Calculated properties

Crystal & Symmetry & Case & Functional & Remark & Result \\
\hline
cubic struvite analogue CsMgAsO$_{4}$·6H$_{2}$O & - & mobile electrons & HSE06 with spin–orbit coupling & - & thermoelectric power at 600 K and a carrier density of 1e+18 cm⁻³ -495 μV K⁻¹; thermoelectric power at 600 K and a carrier density of 1e+19 cm⁻³ -299 μV K⁻¹; thermoelectric power at 600 K and a carrier density of 1e+20 cm⁻³ -125 μV K⁻¹ \\
tetragonal tristrontium aluminate & #139 & mobile electrons & HSE06 with spin–orbit coupling & - & thermoelectric power at 600 K and a carrier density of 1e+18 cm⁻³ -549 μV K⁻¹; thermoelectric power at 600 K and a carrier density of 1e+19 cm⁻³ -354 μV K⁻¹; thermoelectric power at 600 K and a carrier density of 1e+20 cm⁻³ -181 μV K⁻¹; thermoelectric power at 600 K and a carrier density of 1e+21 cm⁻³ -71 μV K⁻¹ \\
half-Heusler NiLuSb & - & p-type conduction & HSE06 with spin–orbit coupling & - & thermoelectric power at 600 K and a carrier density of 1e+18 cm⁻³ 85 μV K⁻¹; thermoelectric power at 600 K and a carrier density of 1e+19 cm⁻³ 255 μV K⁻¹; thermoelectric power at 600 K and a carrier density of 1e+20 cm⁻³ 148 μV K⁻¹; thermoelectric power at 600 K and a carrier density of 1e+21 cm⁻³ 45 μV K⁻¹ \\
triclinic CdC$_{2}$O$_{4}$·3H$_{2}$O & #2 & mobile electrons & r2SCAN with spin–orbit coupling & The electrons are so heavy that they may hop rather than move in bands, which the calculation assumes & thermoelectric power at 600 K and a carrier density of 1e+18 cm⁻³ -787 μV K⁻¹; thermoelectric power at 600 K and a carrier density of 1e+19 cm⁻³ -589 μV K⁻¹; thermoelectric power at 600 K and a carrier density of 1e+20 cm⁻³ -390 μV K⁻¹; thermoelectric power at 600 K and a carrier density of 1e+21 cm⁻³ -187 μV K⁻¹ \\